Q: What does r²SCAN give for Zr2TiPtSi4 in Pm, no. 6?
A: The DOS near EF (about ±0.4 eV) is 0.473 states/eV per atom.

Q: What does SG4 give for indium monoxide (InO) in I4/mmm, no. 139?
A: The C44 is 21.55 GPa and the ν (Hill average) is 0.390.

Task: estimate the WC result for Sn_Mg (13-fold site) in Mg2Ga in P-62c, no. 190 (with 8.33% tin).
Answer: DOS near EF (about ±0.4 eV) 0.348 states/eV per atom

Task: estimate the HISS result for the (11-20) surface of In2Al3P3Sb2 in R3m (6.2 Å film).
Answer: computed VBM–CBM gap 0.94 eV

Task: estimate the HSE06 result for P substituting for N (site 2 of 2) in Ta5CN4 in P-6m2 (1 in 16).
Answer: DOS near EF (about ±0.4 eV) 0.226 states/eV per atom

Task: estimate the r²SCAN result for Mg_Al (site 4 of 6) in GaAl3N3P in Cm, no. 8 (1 in every 18 substituted).
Answer: cell length a 5.653 Å, length of lattice vector b 3.264 Å, c-axis length 22.04 Å, mean distance between the dopant and its 4 nearest neighbours 2.102 Å and per-atom volume change ΔV/V0 0.762 %

Q: What does r2SCAN+D3(BJ) give for Te_Se in FeRhSe2 in P-4m2, no. 115 (with 6.25% tellurium) (remark: doubtful: the cells may be in different spin or electronic states, so their differences needn't come from the stated change)?
A: The total spin moment per cell is 27.1 μ_B.

Q: What does optB88-vdW give for a (1 1 0) slab of Z phase (NbCrN) (t_film = 6.4 Å) (remark: doubtful: it includes the strain energy of another functional's geometry)?
A: The specific surface energy is 2.40 J m-2.

Q: What does GGA-PBEsol give for FeNi4Al3 in Cmmm, no. 65 (remark: not the ground state)?
A: The average bond length from Ni to its 8 closest atoms is 2.465 Å.

Q: What does vdW-DF-cx give for Ba4SnF10 in I4/m, no. 87 (remark: doubtful)?
A: The directionally averaged hole effective mass (harmonic mean) is 5.186 m0.

Q: What does SOGGA give for a film, in (110) orientation, of MnCoPtGa (approximately 8 Å thick, with Fe on the outermost Co sites)?
A: The workfunction is 4.75 eV.

Task: estimate the HSE06 result for a (1 0 0) slab of silver chloride (AgCl) in P42/mnm, no. 136 (t_film = 10.6 Å).
Answer: electron affinity (EA) 4.28 eV
Experiment gives AgCl (Fm-3m) an electron affinity of 3 eV.

Task: estimate the MACE-MPA-0 (machine-learned potential) result for O substituting for N (next to 1 Al, 1 Ge and 2 Mg) in MgAl2GeN4 in Pm (1 in 16).
Answer: substitution energy -2.41 eV

Task: estimate the PBEsol+SOC result for Cr substituting for Si in SrSiO3 in Pm-3m (1 in 8).
Answer: total spin moment per cell 2.002 μ_B, maximum local spin moment 1.901 μ_B and maximum magnitude of the site-projected orbital moment 0.148 μ_B

Q: What does HSEsol give for an Y5ZrSb6(0 1 0) slab in C2/m, no. 12 (t_film = 6.4 Å)?
A: The computed VBM–CBM gap is 0.00 eV.

Task: estimate the r²SCAN result for Cd substituting for Zn (5-fold site) in SrRh2Zn2 in Fmmm (1 in 12).
Answer: cell length a 6.014 Å, length of lattice vector b 6.032 Å, c-axis length 21.18 Å, mean distance between the dopant and its 5 nearest neighbours 2.705 Å and per-atom volume change ΔV/V0 1.772 %

Task: estimate the r2SCAN+rVV10+SOC result for Cl_S (site 2 of 4) in ZrMo3S8 in Imm2, no. 44 (1 in every 16 substituted).
Answer: DOS near EF (about ±0.4 eV) 0.237 states/eV per atom

Q: What does WC give for indium bismuthide (InBi) in P4/nmm, no. 129?
A: The DOS near EF (about ±0.4 eV) is 0.340 states/eV per atom.

Task: estimate the r²SCAN result for the (010) surface of Rb2Cu2HfTe4 in C2/m (8.3 Å film).
Answer: computed VBM–CBM gap 1.46 eV

Q: What does GGA-PBEsol give for PdTl2Br2Cl4 in I4/mmm?
A: The cell length a is 6.927 Å and the c-axis length is 9.816 Å.

Task: estimate the SevenNet-0 (machine-learned potential) result for Mn2AlGa5 in C222.
Answer: maximum phonon frequency at Γ (simulation cell) 257.3 cm^-1 and energy of mixing ΔE_mix (reference states: MnAl3 and MnGa3, both in space group I4/mmm) -4.759 meV per atom

Task: estimate the MACE-MPA-0 (machine-learned potential) result for Mg_Si in Fe5B2Si in I4/mcm, no. 140 (1 in every 4 substituted).
Answer: substitution energy 2.72 eV

Task: estimate the r²SCAN result for a RhCo2(1 0 1) slab in P4/nmm, no. 129 (t_film = 10.0 Å) (remark: doubtful: it includes the strain energy of another functional's geometry).
Answer: specific surface energy 2.36 J m-2

Q: What does LDA give for an Au3Sn2(0 1 0) slab in Fdd2, no. 43 (t_film = 10.4 Å)?
A: The DOS near EF (about ±0.2 eV) is 0.369 states/eV per atom.

Q: What does MS-B86bl give for a neutral Hf-on-Rh antisite in Hf2Rh in Fd-3m (24-atom cell)?
A: The DOS near EF (about ±0.4 eV) is 0.849 states/eV per atom.

Q: What does MS-PBEl give for Cr7Ge in R-3m (close pair) (remark: doubtful: the run may have ended in a false, metastable or unconverged electronic or spin state)?
A: The DOS near EF (about ±0.4 eV) is 0.664 states/eV per atom, the maximum local spin moment is 0.000 μ_B and the energy of the pair relative to the two isolated defects is 4.799 eV.

Q: What does r²SCAN give for CaMgAu5 in I-4m2?
A: The mass density is 12.82 g/cm3, the mean nearest-neighbour distance is 2.812 Å, the cell length a is 7.114 Å, the c-axis length is 5.369 Å and the average bond length from Au to its 10 closest atoms is 2.921 Å.

Task: estimate the r²SCAN result for In substituting for Sr (5-fold site) in Sr3Sn2O7 in Cmcm (1 in 6) (remark: doubtful).
Answer: total spin moment per cell 0.375 μ_B and maximum local spin moment 0.127 μ_B

Q: What does GGA-PBEsol give for V_F⁰ (12-fold site) in Na2UF6 in P-3, no. 147 (36-atom host supercell)?
A: The total spin moment per cell is 9 μ_B and the maximum local spin moment is 1.902 μ_B.

Q: What does PET-OMat-S (machine-learned potential) give for Sb substituting for Ge in A15 Mo3Ge in Pm-3n (1 in 8)?
A: The substitution energy is 1.09 eV.

Task: estimate the GGA-PBEsol result for an ordered AgGaS0.5Se1.5(1 0 0) slab in C2, no. 5 (t_film = 5.4 Å).
Answer: ionization energy 5.95 eV

Q: What does HSE06 give for NbRuP in Pnma, no. 62?
A: The computed VBM–CBM gap is 0.00 eV.